Computed values

Y2Pt2In [No. 127] / SevenNet-l3i5 (machine-learned potential) / lowest zone-centre optic mode frequency (negative when imaginary): 42.06 cm⁻¹
BaZrF6 [Fm-3m], -2.25% biaxial strain in the (110) plane, other dimensions held / HSE / calculated E_gap: 9.27 eV
VMo3B4 [P-1] / GGA-PBEsol / E_f: -0.63 eV atom⁻¹
Pb3MgHg2Te6 [Cmmm] / GGA-PBEsol / average DOS within approximately ±0.4 eV of the Fermi level: 0.288 states/eV per atom
Ba3Sr3Zn2CdIn3 [No. 44] / HSE / V/N: 35.5 Å³/atom
Pd7PbSb2 [No. 69], on the lattice of Pd7PbAs2 / GGA-PBEsol (remark: doubtful) / average DOS within approximately ±0.2 eV of the Fermi level: 0.397 states/eV per atom
BaSrAg2Sb2 [No. 164] / r²SCAN (remark: doubtful: the gap is so narrow that the bands may be inverted) / directionally averaged hole effective mass (harmonic mean): 0.092 m0
cobalt monoboride [No. 194] / WC / calculated E_gap: 0.00 eV; vs observed: CoB (Pnma): band gap 0 eV (a metal, no gap)
C7H8P4Te [No. 4] / LDA (remark: doubtful: it includes the strain energy of another functional's geometry) / E_f: 0.15 eV atom⁻¹
La3Si2 [P4/mbm] / N12 / average DOS within approximately ±0.2 eV of the Fermi level: 1.053 states/eV per atom
BaPtTeSe6 [No. 149] / HSE / calculated min. direct gap: 0.549 eV
BaYGe2 [Cmcm] / HSE12s / average DOS within approximately ±0.2 eV of the Fermi level: 0.666 states/eV per atom